crystal, case, theory, remark, result
the reaction RuHCl(CO)3* → RuCl(CO)3* + H* on Al-terminated RuAl(100), -, harmonic transition-state theory on rev-vdW-DF2, "this method missed its lab check on barriers; the barrier may be too low, as DFT didn't follow the whole path", decadic logarithm of the forward rate coefficient in s⁻¹ at 200 °C 6.5; decadic logarithm of the forward rate coefficient in s⁻¹ at 300 °C 7.6; decadic logarithm of the forward rate coefficient in s⁻¹ at 400 °C 8.4; base-10 logarithm of the per-site reverse rate constant in s⁻¹ at 300 °C and unit coverages 7.0
amorphous indium gallium zinc oxide with an atomic ratio of In:Ga:Zn = 1:3:6, "Zn atom (neighbours O at 1.87 and 1.90 Å; nearest metal Zn at 2.90 Å; 1.74 Å from the defect) with the most spin in its sphere at an O vacancy (charge +1; the missing O was bonded to 1 Ga and 3 Zn; nearest metals Zn at 1.7 Å, Zn at 2.0 Å, Zn at 2.6 Å, Ga at 2.7 Å and Ga at 3.4 Å)", LAK on r²SCAN geometries, a learned potential made the glass; this form is never the stable one in HSE06, s contribution to the local spin moment in the PAW sphere 0.114 electrons; p contribution to the atom's net spin in its projector augmented-wave (PAW) sphere 0.076 electrons; atomic d spin population ρd within the PAW radius -0.003 electrons
low-density non-crystalline InGaZnO4 (mass density 5.24 g/cm³), "O atom (bonded to 2 In and 2 Zn; 3.19 Å from the defect) at an O vacancy (charge 0; the missing O was bonded to 2 In and 2 Zn; nearest metals In at 1.5 Å, Zn at 2.3 Å, In at 2.3 Å, Zn at 3.3 Å and Ga at 3.4 Å)", r2SCAN, not checked against measurements; a learned potential made the glass; with the core hole its sign may differ, initial-state O 1s core-level binding energy shift relative to the O average in the defect-free film 0.31 eV; initial-state ΔBE(O 1s) vs. the same atom without the defect -0.02 eV
O impurity at the Σ9 (221)[1-10] symmetric tilt grain boundary in face-centered cubic Ir, solute concentration at the boundary of 1 atom/0.89 nm², r2SCAN, only its sign was checked against measurements, "Rice-Wang ΔW_sep per solute, no solute migration to a better surface site after cleavage (< 0 embrittling) -2.72 eV; change in work of separation per area, solute retained at the site exposed by cleavage -0.49 J m⁻²"
isolated Li atom on substrate-free 1H-WS2 single layer with two side-by-side through-thickness S divacancies, "initial adsorption site, periodic layer of 77 atoms per supercell", HSE06+rVV10 on r²SCAN+rVV10 geometries, -, "E_HOMO vs. vacuum level on the side with the atom -5.34 eV; absolute LUMO level on the vacuum scale, atom side -4.41 eV"
amorphous indium gallium zinc oxide with an atomic ratio of In:Ga:Zn = 5:1:3, "Zn atom (bonded to 4 O; 3.64 Å from the defect) at an O vacancy holding two H (charge 0; as two H on metals; the missing O was bonded to 3 In and 1 Ga; nearest metals Ga at 1.9 Å, In at 2.3 Å, In at 2.3 Å, In at 2.4 Å and In at 3.5 Å)", r2SCAN, not checked against measurements; a learned potential made the glass; with the core hole its sign may differ, initial-state Zn 1s core-level binding energy shift relative to the Zn average in the defect-free film 0.16 eV; initial-state ΔBE(Zn 1s) vs. the same atom without the defect -0.07 eV
an isolated pair of neutral Ne and Au atoms, "lowest electronic state found, relative to the separate atoms", scalar-relativistic Hartree-Fock, not checked against measurements, interaction energy at a separation of 1.2 Å 39.05 eV; interaction energy at a separation of 1.3 Å 24.98 eV; interaction energy at a separation of 1.4 Å 16.10 eV; interaction energy at a separation of 1.5 Å 10.53 eV; interaction energy at a separation of 1.6 Å 7.025 eV; interaction energy at a separation of 1.8 Å 3.343 eV
alpha-quartz SiO2, "P incorporated on the Si sublattice neighboring Sn incorporated on the Si sublattice, q = +1", r2SCAN, such values missed their lab check, O 1s binding energy shift relative to defect-free bulk in the initial-state approximation (single atom 0.7 Å from the defect centre) 2.21 eV; O 1s binding energy shift relative to defect-free bulk in the initial-state approximation (single atom 2.2 Å from the defect centre) 2.36 eV; O 1s binding energy shift relative to defect-free bulk in the initial-state approximation (single atom 2.4 Å from the defect centre) 1.01 eV; O 1s binding energy shift relative to defect-free bulk in the initial-state approximation (single atom 2.7 Å from the defect centre) 2.30 eV; O 1s binding energy shift relative to defect-free bulk in the initial-state approximation (single atom 2.8 Å from the defect centre) 2.31 eV; O 1s binding energy shift relative to defect-free bulk in the initial-state approximation (single atom 2.9 Å from the defect centre) 0.93 eV